Formula & System & Method & Remark & Result \\
\hline
two-atom system of uncharged B and Cd in free space & lowest state found, head-on (180° c.m. scattering), c.m. energies & scalar-relativistic LDA & not checked against measurements & classical turning point at 1000 eV 0.3912 Å; classical turning point at 3000 eV 0.2489 Å \\
isolated system of two neutral helium atoms & lowest state found, head-on (180° c.m. scattering), c.m. energies & scalar-relativistic PBE0 & the same calculation in r2SCAN missed its lab check on noble gases' repulsion below 80 eV & classical turning point at 1 eV 1.332 Å; classical turning point at 3 eV 1.066 Å; classical turning point at 10 eV 0.762 Å; classical turning point at 30 eV 0.4732 Å; classical turning point at 100 eV 0.2315 Å; classical turning point at 300 eV 0.1156 Å \\